Computed values

1. carbon (C) (Fd-3m, no. 227), Ga at a substitutional site (GaC), sublattice concentration 1/54: DFT-HSE06 (remark: doubtful: it includes the strain energy of another functional's geometry) substitution energy 9.3 eV
2. Cu2CdSnS2Se2 (Fmm2, no. 42), Pb-for-Sn substitution (PbSn), sublattice concentration 1/4: DFT (LDA) (remark: doubtful: it includes the strain energy of another functional's geometry) substitution energy 0.6 eV
3. TlBr2I (P63/mmc, no. 194), S-for-I substitution (SI), sublattice concentration 1/8: DFT-PBEsol substitution energy 2.0 eV
4. Al2B3N5 (Imm2, no. 44), Ga-for-B substitution (GaB) (site 2 of 2), sublattice concentration 1/15: r²SCAN+rVV10 substitution energy 1.4 eV
5. D022 VAl3 (I4/mmm), Pd substituting for Al (site 1 of 2), 1 in 27: WC (remark: doubtful: it includes the strain energy of another functional's geometry) substitution energy 0.1 eV
6. AlB2-type hafnium diboride (P6/mmm, no. 191), Ni-for-Hf substitution (NiHf), sublattice concentration 1/8: DFT-PBEsol substitution energy 4.6 eV
7. HfV3In2C2 (P3m1, no. 156), Ti-for-vanadium substitution (Ti_V) (site 3 of 3), sublattice concentration 1/12: mBEEF (remark: doubtful: it includes the strain energy of another functional's geometry) substitution energy -0.8 eV
8. Mg6Sn5Bi (C2/m, no. 12), Zn-for-Sn substitution (ZnSn) (site 3 of 3), sublattice concentration 1/10: DFT-PBEsol substitution energy 0.4 eV
9. SiGe (R3), Sb substituting for Ge (next to 2 Ge and 2 Si), 1 in 16: optB88-vdW (remark: doubtful: it includes the strain energy of another functional's geometry) substitution energy 0.6 eV
10. Sc5GeS5 (C2/m, no. 12), N-for-S substitution (NS) (site 2 of 3), sublattice concentration 1/20: BEEF-vdW (remark: doubtful: it includes the strain energy of another functional's geometry) substitution energy 1.5 eV
11. silver arsenate (Ag3AsO4) (P-43n, no. 218), Ti-for-As substitution (TiAs), sublattice concentration 1/4: PET-MAD-S 1.6 (machine-learned potential) substitution energy -4.4 eV
12. Au5Ag5Sn2 (C2/m, no. 12), In-for-Sn substitution (InSn), sublattice concentration 1/6: DFT-HSE06 substitution energy -0.3 eV
13. Ta4Cr2C3 (P3m1, no. 156), W-for-Ta substitution (WTa) (site 4 of 4), sublattice concentration 1/16: PET-OMat-S (machine-learned potential) substitution energy 0.5 eV
14. NiIn6 (P4/mmm, no. 123), Cd-for-In substitution (CdIn) (site 3 of 3), sublattice concentration 1/24: PET-OMAD-S (machine-learned potential) (remark: doubtful: the cells may differ in a second way, such as a distortion that only some of them made, so their differences needn't come from the stated change) substitution energy 0.0 eV
15. NaLiBa2H6 (P4/mmm), Cd substituting for Na, 1 in 4: SevenNet-0 (machine-learned potential) substitution energy 0.4 eV
16. 9R-barium ruthenate (R-3m, no. 166), Se-for-O substitution (SeO) (site 1 of 2), sublattice concentration 1/18: MACE-MPA-0 (machine-learned potential) substitution energy 3.4 eV